DFT results

compound & space group & method & direct absorption at 589 nm [per μm] & efficiency of an ideal solar cell 0.5 μm thick by direct absorption [%] \\
\hline
intermetallic ZrIrZnAl & F-43m, cubic & r²SCAN shifted to the HSE06 gap & 52 & 3.6 \\
Cs2LiMn(CN)6 & Fm-3m & r²SCAN shifted to the HSE06 gap & 0.00 & 0.0 \\
cesium cerium uranium selenide (Cs$_2$CeUSe$_6$) & Fm-3m, cubic & r²SCAN+rVV10 shifted to the HSE06 gap & 13 & 25.2 \\
cubic perovskite RbPbF$_3$ & Pm-3m, cubic & r²SCAN shifted to the HSE06 gap with spin–orbit coupling & 0.00 & 6.7 \\
Pb2Ac2O7 & Fd-3m & r²SCAN shifted to the HSE06 gap & 0.011 & 10.2 \\
Rb$_2$Ge$_2$O$_3$ & I2$_1$3, cubic & r²SCAN shifted to the HSE06 gap & 0.00 & 10.6 \\
Lu2ZnSe4 & Fd-3m & r²SCAN+rVV10 shifted to the HSE06 gap & 0.50 & 16.4 \\
rubidium calcium uranium sulfide (Rb$_4$CaU$_3$S$_{12}$) & Im-3m, cubic & r²SCAN shifted to the HSE06 gap with spin–orbit coupling & 23 & 29.5 \\